With Boltzmann equation in r²SCAN, we obtain for GaAl(BO3)2 (R-3) (temperature: 300) a mean lattice thermal conductivity in r2SCAN at 300 K of 20.9 W/(m K), a lattice thermal conductivity in its worst direction at 300 K by the Boltzmann equation in r2SCAN of 19.52 W/(m K), a ratio of the best direction's lattice thermal conductivity to the worst's at 300 K by the Boltzmann equation in r2SCAN of 1.10, a mean width of the phonons, as a share of their frequency, at 300 K by the Boltzmann equation in r2SCAN of 0.81 % and a share of the lattice thermal conductivity that is tunnelling between modes at 300 K by the Boltzmann equation in r2SCAN of 1.64 %.

With Boltzmann equation in r²SCAN, we obtain for CuZn₂AlTe₄ (I4̄, #82) (temperature: 300) a mean lattice thermal conductivity in r2SCAN at 300 K of 11.6 W/(m K), a lattice thermal conductivity in its worst direction at 300 K by the Boltzmann equation in r2SCAN of 10.91 W/(m K), a ratio of the best direction's lattice thermal conductivity to the worst's at 300 K by the Boltzmann equation in r2SCAN of 1.09, a mean width of the phonons, as a share of their frequency, at 300 K by the Boltzmann equation in r2SCAN of 0.92 % and a share of the lattice thermal conductivity that is tunnelling between modes at 300 K by the Boltzmann equation in r2SCAN of 0.77 %.

With Boltzmann equation in r²SCAN, we obtain for Gd₂MgSiO₆ (P2₁/c, #14) (temperature: 300) (remark: without scattering by spins) a mean lattice thermal conductivity in r2SCAN at 300 K of 7.8 W/(m K), a lattice thermal conductivity in its worst direction at 300 K by the Boltzmann equation in r2SCAN of 6.48 W/(m K) and a ratio of the best direction's lattice thermal conductivity to the worst's at 300 K by the Boltzmann equation in r2SCAN of 1.35.

With Boltzmann equation in r²SCAN, we obtain for wurtzite GaN (P63mc) (temperature: 300) a mean lattice thermal conductivity in r2SCAN at 300 K of 230.5 W/(m K), a lattice thermal conductivity in its worst direction at 300 K by the Boltzmann equation in r2SCAN of 229.54 W/(m K), a ratio of the best direction's lattice thermal conductivity to the worst's at 300 K by the Boltzmann equation in r2SCAN of 1.01, a mean width of the phonons, as a share of their frequency, at 300 K by the Boltzmann equation in r2SCAN of 0.17 % and a share of the lattice thermal conductivity that is tunnelling between modes at 300 K by the Boltzmann equation in r2SCAN of 0.02 %. When it is measured, the thermal conductivity is 2 W/(cm K) (wurtzite).